First-principles data

According to LAK on r2SCAN geometries, a Ga atom (bonded to 4 O at 1.82 to 1.86 Å) in InGaZnO4 (amorphous, low density, 5.24 g/cm³) (quenched sample no. 6, free of defects) (remark: such values missed their lab check; a learned potential made the glass) has a ⁷¹Ga C_Q of 11.9 MHz.
According to HSE06 on r2SCAN geometries, a Ga atom (bonded to 4 O and 1 H; to 5 O without the defect; 2.04 Å from the defect) at an O vacancy holding one H (charge +1; as H on metal; the missing O was bonded to 3 Ga; nearest metals Ga at 1.7 Å, Ga at 2.0 Å, Ga at 2.0 Å, Ga at 2.9 Å and Ga at 3.1 Å) in amorphous Ga2O3 (remark: such values missed their lab check; a learned potential made the glass) has a ⁷¹Ga C_Q of 5.7 MHz.